1. MgHgZn2S4 (I-42m), substitutional indium on the mercury site, 1 out of 4: DFT (LDA) (remark: doubtful: it includes the strain energy of another functional's geometry) substitutional energy 0.41 eV
2. BaPd5Au7 (Imm2): DFT-PBEsol bulk modulus B 136 GPa
3. Mn3Ir3Co3PbSi2 (Imm2): DFT-PBEsol bulk modulus B 218 GPa
4. Ba2IrPdIn4 (Amm2): DFT (LDA) electronic DOS in a window of about ±0.2 eV centered on the Fermi energy 0.469 states/eV per atom
5. CsKAgSb (110) (Ama2), slab thickness = 12.8 Å: DFT-PBEsol E_surf 0.49 J m-2
6. InGa7Se4S4 (Pm), neutral Ga interstitial, 32-atom cell: r²SCAN+D3(BJ)-ATM calculated max. energy gap near EF 1.428 eV, calculated energy gap between occupied and unoccupied states 0.000 eV
7. Ti3Ru4Al, (100) surface slab, parent-cubic {110} orientation, thickness of about 9 Å, with replacement of the outermost aluminum by silver: DFT-r2SCAN work function Φ 4.64 eV
8. CaHgI2 (R-3m), (11-20) surface, 15.4 Å film: N12 EA 2.33 eV
9. Cu5PdIn2SnSb (Pm): MACE-MPA-0 (machine-learned potential) atomic volume 17.9 Å³ per atom
10. Rh2Co (P-3m1): PET-OMat-S (machine-learned potential) atomic volume 13.2 Å³ per atom
11. VPt3Se5Te3 (P3m1), substitutional bismuth on the platinum site (site 3 of 3), 1 out of 9: r²SCAN+D3(BJ) electronic DOS in a window of about ±0.4 eV centered on the Fermi energy 0.392 states/eV per atom, spin polarization around the Fermi energy 40.79 %, total magnetization of the cell 4.941 μ_B, highest spin moment of any atom 1.922 μ_B
12. Na3NbSe4 (001) (I-43m), slab thickness = 11.0 Å: TASK EA 3.95 eV